Calculated properties

compound & space group & system & method & remark & result & experimental value \\
\hline
Ti$_3$NbSi$_4$ & Pmmm & - & DFT-PBEsol & - & crystallographic density D$_x$ 4.990 g cm⁻³; average nearest-neighbor distance 2.590 Å; unit cell dimension a 3.555 Å; lattice constant b 4.308 Å; lattice constant c 7.581 Å; average distance from the Nb site to its 12 nearest neighbors 2.765 Å & - \\
NbFePb$_2$O$_6$ & Fm$\bar{3}$m & spins ferromagnetic & DFT-PBEsol & - & density of states within about 0.4 eV of the Fermi energy 0.303 states/eV per atom; spin polarisation in the vicinity of the Fermi level -88.60 %; maximum atom-resolved spin moment 0.908 μ_B & PbFe0.5Nb0.5O3 (alloy, rhombohedral perovskite, R3): ordered moment = 0.8 μB (polycrystal, for Fe, 77 K, neutron diffraction) \\
SrCdNF & R3m & - & MS2 & - & calculated minimum direct band gap 0.711 eV & - \\
InGa3O6 & Cm & +1.5% biaxial strain in the (001) plane & DFT-PBE & - & atomic volume 12.2 Å^3/atom & - \\
cubic lead titanate & - & started as Pmmm & DFT-PBE & doubtful: it includes the strain energy of another functional's geometry & total energy with respect to the Pm$\bar{3}$m structure -0.01 meV per atom & - \\
IrTi$_7$Si$_8$ & Pm & -1% biaxial strain in the (001) plane & MACE-MPA-0 (machine-learned potential) & - & atomic volume 14.4 Å^3/atom & - \\
Ge$_2$COS & Cc & +1.5% biaxial strain in the (001) plane & DFT-PBE & - & calculated minimum direct band gap 1.528 eV & - \\
Al$_3$Ga$_5$N$_8$ & P3m1 & +1% uniaxial strain along [1-100], other dimensions held & DFT-PBEsol & - & average electron effective mass 0.22 m₀ & - \\